Simulation summary

Crystal; Symmetry; Functional; Remark; Result
ZnSiN2; I-42d; GW (G₀W₀@r2SCAN); -; theoretical smallest direct gap 4.967 eV
SrVNO2; Ima2; DFT (PBEsol); -; volume 11.5 Å³/atom
HfSi2C3; Pmm2, #25; LAK; doubtful: it includes the strain energy of another functional's geometry; energy of formation -0.12 eV/atom
Hf8In; I4/mmm, #139; r2SCAN+SOC; -; density of states within about 0.4 eV of the Fermi level 0.954 states/eV per atom